Computed values

* interstitial O near the a-HfO2/a-In2O3 interface, a-In2O3 side, 6.8 Å from interface 1, nearest neighbors 1 In and 2 O (q = +2), 4 In (q = -2): DFT-HSE06 (remark: one site in one model; one charge is only metastable; the glass itself may hold the carrier; includes a wider rearrangement of the stack; the defect moves or rebonds away from this site; its depth differs with its charge; this method missed its lab check) (0/-2) charge transition level above the a-In2O3 VBM 2.17 eV, EC − Et (0/-2, a-In2O3) -0.13 eV, (0/-2) charge transition level above the a-HfO2 VBM 2.40 eV, EC − Et (0/-2, a-HfO2) 3.15 eV